Computed values

When a Ge dangling bond (backed by three Si) near the interface of SiO2 on relaxed Si0.75Ge0.25(001) (0.5 Å into the Si0.75Ge0.25 from interface 2, total charge 0, reaction: Ge• + HF → Ge-F + H) is calculated with RPBE (remark: one path at one site in one model; the released atom ends up bonded, not free; not checked against measurements), the relative energy of the initial state (zero: separated neutral dangling bond and HF gas molecule) is 0.32 eV and the transition-state energy, E_TS, with the bare neutral dangling bond and HF in the gas phase as the energy zero is 1.49 eV.